First-principles data

| Formula | System | Functional | Remark | Defect diffusivity at 100 °C in charge state +1, as log10(D in cm²/s) | Defect diffusivity at 200 °C in charge state +1, as log10(D in cm²/s) | Defect diffusivity at 300 °C in charge state +1, as log10(D in cm²/s) | Defect diffusivity at 400 °C in charge state +1, as log10(D in cm²/s) |
|---|---|---|---|---|---|---|---|
| H at an interstitial site in amorphous Ga-Zn oxide (Ga:Zn = 2:1 at. ratio) | sample #1, 168 atoms | HISS + transition-state theory with r2SCAN prefactors | a learned potential made the glass; the activation energy is too high, to judge by measurements | -20.2 | -16.0 | -13.2 | -11.2 |